Calculated properties

Compound, System, Functional, Remark, Result
α-cristobalite SiO2(101) with 4.9 single silanols per nm², "surface O atom (bonded to H and Si, and to V of the adsorbate; donating an H bond to O; 0.1 Å below the adsorbate-free surface's top heavy atom) beside the adsorbed product of the step O-H* + VCl4 → O-VCl3* + HCl, coverage 0.61 per nm²", HSE06 ΔSCF on r²SCAN+rVV10 geometries, "its lab check passed, but had no case like this; the product may have lower forms", binding energy Eb of the oxygen 1s level with respect to the vacuum level of the surface without adsorbates (calibrated to one measured line) 539.04 eV; ΔEB(O 1s) relative to the substrate line 1.08 eV
"hydroxylated α-Al2O3(0001), with 15.3 bridging OH per nm²", "surface O atom (bonded to 2 Al, and to Al of the adsorbate; accepting an H bond from O; level with the adsorbate-free surface's top heavy atom) beside the adsorbed product of the step O-AlH2(NEtMe2)* + H2O → O-AlH(OH)(NEtMe2)* + H2 (earlier: AlH3(NEtMe2) binds at O-H and loses H as H2), coverage 0.73 per nm²", r²SCAN ΔSCF on r²SCAN+rVV10 geometries, "its lab check passed, but had no case like this; the product may have lower forms", binding energy Eb of the oxygen 1s level with respect to the vacuum level of the surface without adsorbates (calibrated to one measured line) 533.47 eV; ΔEB(O 1s) relative to the substrate line -0.77 eV; initial-state contribution to the O 1s core-level shift relative to the substrate peak -0.96 eV; O 1s core-level shift from the substrate line (final-state part only) 0.19 eV
hydroxylated monoclinic HfO2(001) surface (7.6 bridging OH/nm²), "surface O atom (bonded to Hf, and to Hf of the adsorbate; 0.7 Å above the adsorbate-free surface's top heavy atom) beside the adsorbed product of the step O-H* + (O)2HfCl2* → (O)3HfCl* + HCl (earlier: HfCl4 binds at O-H and loses Cl as HCl, then the grafted group loses Cl as HCl to another O-H), at a coverage of 0.95/nm²", HSE06 ΔSCF on r²SCAN+rVV10 geometries, "its lab check passed, but had no case like this; the product may have lower forms", binding energy Eb of the oxygen 1s level with respect to the vacuum level of the surface without adsorbates (calibrated to one measured line) 534.43 eV; ΔEB(O 1s) relative to the substrate line -0.88 eV
bare (0001) β-Si3N4, "O atom (bonded to C; O-C 1.16 Å) of intact adsorbed dicobalt hexacarbonyl tert-butylacetylene, at a coverage of 0.67/nm²", HSE06 ΔSCF on r²SCAN+rVV10 geometries, "its lab check passed, but had no case like this; the surface is metastable, as it has a lower form; partly dissociated, with a bond stretched by over 18%; at best metastable, as a reacted form is lower; a bond of the surface opens", binding energy Eb of the oxygen 1s level with respect to the vacuum level of the surface without adsorbates (calibrated to one measured line) 537.79 eV
unfunctionalized (10-10) face of ZnO in the wurtzite structure, "surface O atom (bonded to Mo of the adsorbate; 4.5 Å above the adsorbate-free surface's top heavy atom) beside reacted MoF6 (split into F5MoO (with O from the slab, on Zn) and F (on Zn)), at a coverage of 0.75/nm²", HSE06 ΔSCF on r²SCAN+rVV10 geometries, "its lab check passed, but had no case like this; other products may be lower; less sure, as electrons probably drifted into a level that the hole pulls down", binding energy Eb of the oxygen 1s level with respect to the vacuum level of the surface without adsorbates (calibrated to one measured line) 537.55 eV; ΔEB(O 1s) relative to the substrate line 2.18 eV
bare (010) β-Ga2O3, "surface O atom (bonded to 4 Ga; 1.5 Å below the adsorbate-free surface's top heavy atom) beside reacted BCl3 (split into BCl2 (on Ga and O) and Cl (on Ga)), at a coverage of 0.73/nm²", HSE06 ΔSCF on r²SCAN+rVV10 geometries, "its lab check passed, but had no case like this; the surface is metastable, as it has a lower form; other products may be lower", binding energy Eb of the oxygen 1s level with respect to the vacuum level of the surface without adsorbates (calibrated to one measured line) 536.81 eV; ΔEB(O 1s) relative to the substrate line 0.52 eV
hexagonal La2O3(0001) hydroxylated to 10.0 OH groups/nm², "O atom (in C2H3O2; bonded to C, and to La of the surface; accepting an H bond from O; one of 2 alike) of reacted acetic acid (split into C2H3O2 (on La) and H (on O)), at a coverage of 0.83/nm²", r²SCAN ΔSCF on r²SCAN+rVV10 geometries, "its lab check passed, but had no case like this; one of several forms of this termination; the surface is metastable, as it has a lower form; other products may be lower; a little less sure, as it converged slowly", binding energy Eb of the oxygen 1s level with respect to the vacuum level of the surface without adsorbates (calibrated to one measured line) 535.35 eV
surface-hydroxylated anatase TiO2(001) (4.7 OH_t/nm²), "O atom (in C11H19O2Ti; bonded to C and Ti) of the adsorbed product of the step O-Ti(C5Me5)(OMe)2* + H2O → O-Ti(C5Me5)(OH)(OMe)* + MeOH (earlier: Ti(C5Me5)(OMe)3 binds at O-H and loses OMe as MeOH), at a coverage of 0.78/nm²", HSE06 ΔSCF on r²SCAN+rVV10 geometries, "its lab check passed, but had no case like this; the real surface's full reconstruction is left out; the product may have lower forms", binding energy Eb of the oxygen 1s level with respect to the vacuum level of the surface without adsorbates (calibrated to one measured line) 536.92 eV; ΔEB(O 1s) relative to the substrate line 1.16 eV
hydroxylated monoclinic ZrO2(-111) surface (4.5 bridging OH/nm²), "surface O atom (bonded to Zr, and to Ga of the adsorbate; accepting an H bond from O; 0.3 Å above the adsorbate-free surface's top heavy atom) beside the adsorbed product of the step O-H* + GaMe3 → O-GaMe2* + CH4, at a coverage of 0.75/nm²", PBEsol ΔSCF on r²SCAN+rVV10 geometries, "its lab check passed, but had no case like this; the product may have lower forms", binding energy Eb of the oxygen 1s level with respect to the vacuum level of the surface without adsorbates (calibrated to one measured line) 533.99 eV; ΔEB(O 1s) relative to the substrate line -0.84 eV